Compound; Symmetry; Theory; Result; experimental value
NbPdZn2; Fm-3m; r2SCAN meta-GGA; "ρ_calc 9.20 g/cc; decomposition energy ΔEd (compound minus competing phases) 256 meV atom⁻¹; cohesive energy 3.51 eV atom⁻¹; DOS at EF 0.60 per eV per atom"; -
hexagonal LiGeF3; P6_3mc; DFT (PBE); "ρ_calc 3.19 g/cc; decomposition energy ΔEd (compound minus competing phases) 8 meV atom⁻¹; cohesive energy 4.20 eV atom⁻¹"; -
tetragonal Y2Sc3S2; I4/mmm; r2SCAN meta-GGA; "ρ_calc 3.80 g/cc; decomposition energy ΔEd (compound minus competing phases) 19 meV atom⁻¹; cohesive energy 5.02 eV atom⁻¹; DOS at EF 0.70 per eV per atom"; -
cubic Li2InSb; Fm-3m; r²SCAN+rVV10; "ρ_calc 5.03 g/cc; decomposition energy ΔEd (compound minus competing phases) 87 meV atom⁻¹; cohesive energy 2.60 eV atom⁻¹; DOS at EF 0.02 per eV per atom"; -
tetragonal ZrCuGe; P4/nmm; r2SCAN meta-GGA; "ρ_calc 7.73 g/cc; cohesive energy 5.13 eV atom⁻¹; DOS at EF 0.362 per eV per atom"; -
cubic Li2CdGe; F-43m; r2SCAN meta-GGA; "ρ_calc 4.95 g/cc; decomposition energy ΔEd (compound minus competing phases) 8 meV atom⁻¹; cohesive energy 2.35 eV atom⁻¹"; -
tetragonal YBi2O4Cl; P4/mmm; optB86b-vdW; "ρ_calc 7.55 g/cc; decomposition energy ΔEd (compound minus competing phases) -67 meV atom⁻¹"; -
tetragonal Lu2C3Cl2; I4/mmm; r²SCAN+D4; "ρ_calc 5.63 g/cc; decomposition energy ΔEd (compound minus competing phases) 480 meV atom⁻¹"; -
orthorhombic TlCaBr2Cl; Amm2; r²SCAN+rVV10; "ρ_calc 4.29 g/cc; decomposition energy ΔEd (compound minus competing phases) 66 meV atom⁻¹; cohesive energy 3.63 eV atom⁻¹"; -
rhombohedral K4P3H7; R3; r2SCAN meta-GGA; "ρ_calc 1.38 g/cc; decomposition energy ΔEd (compound minus competing phases) 32 meV atom⁻¹; cohesive energy 2.45 eV atom⁻¹"; -
tetragonal Lu2O2(SO4); I-42m; r²SCAN+rVV10; "ρ_calc 7.40 g/cc; decomposition energy ΔEd (compound minus competing phases) 59 meV atom⁻¹; cohesive energy 6.16 eV atom⁻¹"; -
orthorhombic Ga4P3SCl; Pnma; r²SCAN+D4; "ρ_calc 3.77 g/cc; decomposition energy ΔEd (compound minus competing phases) 4 meV atom⁻¹"; -
hexagonal Hf2SnB2; P6_3/mmc; r2SCAN meta-GGA; "ρ_calc 11.34 g/cc; decomposition energy ΔEd (compound minus competing phases) 9 meV atom⁻¹; cohesive energy 6.47 eV atom⁻¹; DOS at EF 0.19 per eV per atom"; -
BaPb; Cmcm; r2SCAN meta-GGA; "ρ_calc 6.85 g/cc; decomposition energy ΔEd (compound minus competing phases) -56 meV atom⁻¹; cohesive energy 3.22 eV atom⁻¹; DOS at EF 0.28 per eV per atom"; -
BiSn2Se3Br; P4/mmm; r²SCAN+rVV10; "ρ_calc 6.17 g/cc; cohesive energy 3.11 eV atom⁻¹; DOS at EF 0.092 per eV per atom"; -
monoclinic Ca2Nb2O7; Cc; r2SCAN meta-GGA; "ρ_calc 4.41 g/cc; decomposition energy ΔEd (compound minus competing phases) 38 meV atom⁻¹; cohesive energy 6.52 eV atom⁻¹"; Ca2Nb2O7 (phase not stated): density = 4.496 g/cm³ (from XRD lattice parameters)
orthorhombic Tl2HgGaTe5; Imm2; r²SCAN+rVV10; "ρ_calc 7.34 g/cc; decomposition energy ΔEd (compound minus competing phases) 66 meV atom⁻¹; cohesive energy 2.57 eV atom⁻¹; DOS at EF 0.12 per eV per atom"; -
LaZn4Ga; P-6m2; DFT (PBEsol); "ρ_calc 7.33 g/cc; DOS at EF 0.40 per eV per atom"; -
tetragonal RbB5C; P4mm; r2SCAN meta-GGA; "ρ_calc 3.46 g/cc; decomposition energy ΔEd (compound minus competing phases) -19 meV atom⁻¹; cohesive energy 5.73 eV atom⁻¹"; -
trigonal In3NbMoS4; P3m1; vdW-DF3-opt2; "ρ_calc 5.77 g/cc; decomposition energy ΔEd (compound minus competing phases) 52 meV atom⁻¹; DOS at EF 0.43 per eV per atom"; -
trigonal CdSb2O6; P-31m; DFT (PBE); "ρ_calc 6.21 g/cc; decomposition energy ΔEd (compound minus competing phases) -68 meV atom⁻¹; cohesive energy 4.09 eV atom⁻¹"; -
triclinic Li2UMo2O10; P-1; r2SCAN meta-GGA; "ρ_calc 4.40 g/cc; decomposition energy ΔEd (compound minus competing phases) -2 meV atom⁻¹; cohesive energy 5.73 eV atom⁻¹"; -
alpha-BeCl2; Ibam; r²SCAN+rVV10; "ρ_calc 2.04 g/cc; decomposition energy ΔEd (compound minus competing phases) 16 meV atom⁻¹; cohesive energy 3.86 eV atom⁻¹"; "density = 1.9 g/cm³ (orthorhombic, 298 K); BeCl2 (phase not stated): cohesive energy = 258.9 kcal/mol"
Mg2BiI; R-3m; r2SCAN meta-GGA; "ρ_calc 4.99 g/cc; decomposition energy ΔEd (compound minus competing phases) 49 meV atom⁻¹; cohesive energy 2.35 eV atom⁻¹"; -